formula; case; method; remark; passivation reaction energy (negative if exothermic) exchanging atoms with N2 molecules and Si (Fermi level at mid-gap of Si) [eV]
Si(001)/Si4O5N2 interface; Si dangling bond (backed by three Si, a model of the Pb1 centre) with N in place of the Si near the interface, 1.1 Å deep in Si, measured from interface 2; r2SCAN; "one site in one model; not checked against measurements"; -1.59